Simulation summary

Crystal & Space group & Method & Remark & Result \\
\hline
KGeBiI6 & P312, #149 & HSE06 & doubtful & directionally averaged hole effective mass (harmonic mean) 5.660 mₑ \\
LaInCdTeSe2 & Pm, #6 & PET-OMAD-S (machine-learned potential) & - & ΔHf -0.91 eV per atom \\